Simulation summary

Q: What does DFT (LDA) give for VBr3 in C2/m (spins ferromagnetic)?
A: The electronic DOS in a window of about ±0.4 eV centered on the Fermi energy is 0.812 states/eV per atom, the spin polarisation of the electronic states near the Fermi level is 99.90 % and the maximum site-projected spin moment is 1.864 μ_B.

Q: What does DFT-r2SCAN give for Zr3NbAl2C2 in P-3m1 (P-3m1 order with 0% unlike pairs)?
A: The electronic DOS in a window of about ±0.4 eV centered on the Fermi energy is 0.371 states/eV per atom and the ΔE relative to the P3m1 configuration is 10.35 meV atom⁻¹.

Task: estimate the DFT-HSE06 result for Hf3RhCo4Ir4 in P2/m (on the lattice of Ti3RhCo4Ir4) (remark: doubtful: the cells may be in different spin or electronic states, so their differences needn't come from the stated change).
Answer: electronic DOS in a window of about ±0.4 eV centered on the Fermi energy 0.483 states/eV per atom

Task: estimate the DFT-PBEsol result for Hf3Zr2CrN6 in P2/m (+2% uniaxial strain along [100], other dimensions held).
Answer: electronic DOS in a window of about ±0.4 eV centered on the Fermi energy 0.348 states/eV per atom, spin polarisation of the electronic states near the Fermi level -5.43 %, maximum site-projected spin moment 2.086 μ_B, strain energy per atom -22.58 meV atom⁻¹ and σ (uniaxial, tension positive) 7.624 GPa

Q: What does PBEsol+SOC give for intermetallic Mn2Pd4InSn in R-3m (ferromagnetic (0001) planes stacked antiferromagnetically)?
A: The electronic DOS in a window of about ±0.4 eV centered on the Fermi energy is 0.476 states/eV per atom, the maximum site-projected spin moment is 3.879 μ_B, the magnitude of the largest atomic orbital magnetic moment is 0.011 μ_B and the total energy relative to the ferromagnetically initialized calculation is 18.03 meV per Mn atom.

Q: What does DFT-r2SCAN give for the lanthanum yttrium arsenide LaY5As6 in C2/m?
A: The electronic DOS in a window of about ±0.4 eV centered on the Fermi energy is 0.085 states/eV per atom.

Task: estimate the DFT-r2SCAN result for Rb2LiNiF6 in Fm-3m (no spin).
Answer: electronic DOS in a window of about ±0.4 eV centered on the Fermi energy 0.520 states/eV per atom

Task: estimate the DFT-r2SCAN result for the palladium fluoride PdF2 in Pa-3.
Answer: electronic DOS in a window of about ±0.4 eV centered on the Fermi energy 0.738 states/eV per atom

Q: What does DFT-HSE06 give for Hf3ZrSb2As2 in P-3m1 (+3% biaxial strain in the (10-10) plane) (remark: doubtful: the average over energy may be far from the value at the Fermi level itself, and can even change the other way)?
A: The electronic DOS in a window of about ±0.4 eV centered on the Fermi energy is 0.224 states/eV per atom.

Task: estimate the DFT-PBEsol result for the scandium indium sulfide ScIn2S4 in Imma (+3% [100]/[001] shear strain).
Answer: electronic DOS in a window of about ±0.4 eV centered on the Fermi energy 0.396 states/eV per atom, strain energy per atom 1.620 meV atom⁻¹ and shear stress 0.760 GPa

Task: estimate the mBEEF result for intermetallic TaCu6Al5 in Cmmm (+2.4% biaxial strain in (001), no Poisson relaxation).
Answer: electronic DOS in a window of about ±0.4 eV centered on the Fermi energy 0.397 states/eV per atom

Q: What does DFT-HSE06 give for the manganese arsenide Mn4As3 in C2/m (remark: not the ground state)?
A: The electronic DOS in a window of about ±0.4 eV centered on the Fermi energy is 0.404 states/eV per atom, the spin polarisation of the electronic states near the Fermi level is -17.20 % and the maximum site-projected spin moment is 3.720 μ_B.

Q: What does DFT-HSE06 give for AuSbAs in P213 (external pressure of 1 GPa)?
A: The electronic DOS in a window of about ±0.4 eV centered on the Fermi energy is 0.341 states/eV per atom.

Q: What does DFT-r2SCAN give for the silver copper gallium sulfide AgCu2GaS4 in Pmn21 (uniaxial [001] strain of -1%)?
A: The electronic DOS in a window of about ±0.4 eV centered on the Fermi energy is 0.665 states/eV per atom, the strain energy per atom is 0.599 meV atom⁻¹ and the σ (uniaxial, tension positive) is -0.971 GPa.

Q: What does DFT-PBEsol give for WRu6Ti5 in Cmmm?
A: The electronic DOS in a window of about ±0.4 eV centered on the Fermi energy is 0.759 states/eV per atom, the isotropic shear modulus μ (Hill approximation) is 111.6 GPa, the Hill-averaged Young's modulus is 291.3 GPa, the Poisson's ratio (Voigt–Reuss–Hill average) is 0.305, the isotropic aggregate VP is 6.295 km s⁻¹ and the transverse sound velocity vt of the polycrystalline aggregate is 3.336 km s⁻¹.

Task: estimate the rev-vdW-DF2 result for the titanium tantalum selenide Ti3TaSe8 in P-3m1.
Answer: electronic DOS in a window of about ±0.4 eV centered on the Fermi energy 0.429 states/eV per atom

Task: estimate the OFR2 result for the calcium platinum copper boride CaPt3CuB in P6/mmm.
Answer: electronic DOS in a window of about ±0.4 eV centered on the Fermi energy 0.265 states/eV per atom

Q: What does DFT-PBEsol give for Co2Ni2CuRu2 in Pm?
A: The electronic DOS in a window of about ±0.4 eV centered on the Fermi energy is 1.341 states/eV per atom, the spin polarisation of the electronic states near the Fermi level is -1.48 % and the maximum site-projected spin moment is 1.694 μ_B.

Q: What does DFT-PBEsol give for intermetallic Ta8Nb2Pd in C2/m (uniaxial [010] strain of -1.6%)?
A: The electronic DOS in a window of about ±0.4 eV centered on the Fermi energy is 0.946 states/eV per atom, the strain energy per atom is 2.612 meV atom⁻¹ and the σ (uniaxial, tension positive) is -2.859 GPa.

Q: What does GAM give for Ni5PdTe6Se2 in R3m (-1% isotropic strain within the (0001) plane)?
A: The electronic DOS in a window of about ±0.4 eV centered on the Fermi energy is 0.622 states/eV per atom.

Task: estimate the DFT-r2SCAN result for the platinum nickel germanide PtNi3Ge2 in P3m1.
Answer: electronic DOS in a window of about ±0.4 eV centered on the Fermi energy 0.494 states/eV per atom

Task: estimate the vdW-DF-cx result for TaHfTeSSe2 in Pm (+2.4% isotropic strain within the (001) plane).
Answer: electronic DOS in a window of about ±0.4 eV centered on the Fermi energy 0.502 states/eV per atom

Q: What does DFT-r2SCAN give for Co8Ru4W2MoNb in I4mm (external pressure of 2.5 GPa)?
A: The electronic DOS in a window of about ±0.4 eV centered on the Fermi energy is 0.775 states/eV per atom.

Q: What does optB88-vdW give for HfZr2TaSe8 in P2/m (+2.4% uniaxial strain along [100])?
A: The electronic DOS in a window of about ±0.4 eV centered on the Fermi energy is 0.335 states/eV per atom, the strain energy per atom is 4.930 meV atom⁻¹ and the σ (uniaxial, tension positive) is 2.586 GPa.

Q: What does r2SCAN+rVV10 give for intermetallic Ta2Mo8AlNi in P-1?
A: The electronic DOS in a window of about ±0.4 eV centered on the Fermi energy is 0.838 states/eV per atom.

Task: estimate the HISS+SOC result for Ag2CuIn9 in C2/m.
Answer: electronic DOS in a window of about ±0.4 eV centered on the Fermi energy 0.302 states/eV per atom

Q: What does DFT-r2SCAN give for tetragonal Nb5Ge3 (external pressure of 15 GPa)?
A: The electronic DOS in a window of about ±0.4 eV centered on the Fermi energy is 0.388 states/eV per atom.

Task: estimate the DFT-PBEsol result for intermetallic Lu4Co2Sn5 in C2/m.
Answer: electronic DOS in a window of about ±0.4 eV centered on the Fermi energy 0.601 states/eV per atom

Task: estimate the BEEF-vdW result for the indium palladium bismuth antimonide InPd4BiSb2 in Cm (Imm2 configuration).
Answer: electronic DOS in a window of about ±0.4 eV centered on the Fermi energy 0.467 states/eV per atom

Q: What does DFT-PBEsol give for CuZnGa2In2O8 in Pm (uniaxial [010] strain of -1%)?
A: The electronic DOS in a window of about ±0.4 eV centered on the Fermi energy is 0.171 states/eV per atom, the spin polarisation of the electronic states near the Fermi level is -79.65 %, the maximum site-projected spin moment is 0.611 μ_B, the strain energy per atom is 0.462 meV atom⁻¹ and the σ (uniaxial, tension positive) is -1.199 GPa.

Q: What does N12 give for Al4In2N3P3 in P3m1 (at the lattice parameters of In2Al4N3As3)?
A: The electronic DOS in a window of about ±0.4 eV centered on the Fermi energy is 0.053 states/eV per atom.

Q: What does r2SCAN-L give for the chromium platinum phosphide CrPt5P in P4/mmm (ferromagnetic (100) planes stacked antiferromagnetically)?
A: The electronic DOS in a window of about ±0.4 eV centered on the Fermi energy is 0.765 states/eV per atom and the maximum site-projected spin moment is 3.114 μ_B.